formula  method  energy above the parent binary compounds [meV per atom]
In₂AsP (0.8 µm, 1e15 cm⁻³ doping)  DFT (PBEsol)  5.9
10 µm thick 2H-BP layer with a doping concentration of 7 × 10¹⁵ cm⁻³  DFT (PBEsol)  7.2